DFT results

an N dangling bond (backed by three Ga) near the interface of HfO2 on GaN(0001), 1.1 Å into the GaN from interface 2, the N face, (000-1), of GaN against HfO2, total charge 0, reaction: N• + H2 → N-H + H | r²SCAN (remark: one path at one site in one model; the released atom ends up bonded, not free; not checked against measurements) | E$_a$,rev: 0.96 eV
amorphous 1:2:1 indium-gallium-zinc oxide, O atom (bonded to 2 In, 1 Ga and 1 Zn; to 1 In, 1 Ga and 1 Zn without the defect; 2.32 Å from the defect) at an O vacancy holding two H (charge 0; as two H on metals; the missing O was bonded to 1 In, 2 Ga and 1 Zn; nearest metals Zn at 1.9 Å, Ga at 2.0 Å, In at 2.2 Å, Ga at 3.0 Å and Ga at 3.2 Å) | r²SCAN (remark: not checked against measurements; a learned potential made the glass; includes a lasting rearrangement of the glass; with the core hole its sign may differ) | initial-state contribution to the O 1s binding energy shift from the average over O atoms in the defect-free film: -0.27 eV | initial-state ΔBE(O 1s) vs. the same atom without the defect: 0.29 eV
thermal ALD of Ir on Ir(111) from IrCp(CO)2, then H2O, doses: 10 Pa for 2 s then 100 Pa for 10 s, with 5 s purges | a mean-field microkinetic model on RPBE//rev-vdW-DF2 (worse than guessing on published processes) (remark: this model missed its lab check; the precursor already loosens a ligand as it lands; the model has no sink for the precursor's carbon, so any that stays limits growth; no growth of Ir, with solid C favoured; that may be false, as this functional puts deposition too far uphill) | net number of Ir atoms deposited per unit area per cycle at 200 °C: 0.00 atoms/nm² | net number of Ir atoms deposited per unit area per cycle at 300 °C: 0.00 atoms/nm² | net number of Ir atoms deposited per unit area per cycle at 400 °C: 0.00 atoms/nm²
MoSi$_2$ (moly disilicide), (2 2 $\bar{1}$) surface plane, C11b structure, unreconstructed, vicinal to (110), third lowest-energy edge termination in PBEsol at midway chemical potentials, whose least coordinated atom is Mo with 5 neighbours, with 1 fewer Si atom per period than the crystal and its terraces would have | RPBE on rescaled PBEsol geometries (remark: not checked against measurements) | γ$_{surf}$ (chemical potentials midway between the pure elements' limits): 2.26 J/m^2
gaseous PHMe2, name: dimethylphosphine | ωB97M-V//ωB97X-D3(BJ) | vertical ionisation energy (VIE): 9.01 eV
amorphous SiO2 with 4.1 OH per nm², reaction O-[C8H11O2Si]* + MoO2Cl2 → O-MoOCl2(O[C8H11O2Si])* at a full inhibitor layer of trimethoxy(phenyl)silane (bound by SiPh(OMe)3 + H* → SiC8H11O2* + CH4O; 2.1 per nm²), 1.45 nm² cell, gas at 10 Pa | transition-state theory on ωB97M-V//r2SCAN+rVV10 (remark: not checked against measurements; one patch of a glass that a learned potential made; the product can fall back, so it assumes a further step that takes 1 s; the slab has a lower form; with estimated vibrations) | common logarithm of the net per-site reaction rate in s⁻¹ at 250 °C, competition from other reactions ignored: -8.7 | common logarithm of the net per-site reaction rate in s⁻¹ at 400 °C, competition from other reactions ignored: -9.5 | common logarithm of the net per-site reaction rate in s⁻¹ at 550 °C, competition from other reactions ignored: -10.3
NEt3 adsorbed on Ru(0001), with a full layer of H in fcc hollows, coverage 0.99 per nm², reacted: C6H16N (with H from the surface, unbound) | vdW-DF2 (remark: not checked against measurements; other products may be lower) | reactive adsorption energy E$_{ads}$ vs. gas-phase adsorbate (more negative = stronger binding): -0.58 eV
bare Si(100), with buckled dimers (p(2×2)), reacted SiHCl3 (split into Cl2HSi (on Si) and Cl (on Si)), coverage 0.85 per nm² | r2SCAN on r2SCAN+rVV10 geometries (remark: other products may be lower) | adsorbate-induced VL shift vs. the surface before adsorption: 0.09 eV